gas-phase dissociative electron attachment e⁻ + BMe2(NH3) → BMe(NH3) + CH3⁻
functional: CCSD(T)//ωB97X-D3(BJ)
remark: not checked against measurements
thermochemical threshold energy at 0 K: 3.54 eV

gas-phase reaction e + ReO(OH) → Re(OH) + O⁺ + 2e
functional: PBE0-D3(BJ)//ωB97X-D3(BJ)
remark: not checked against measurements
thermochemical threshold energy at 0 K: 20.48 eV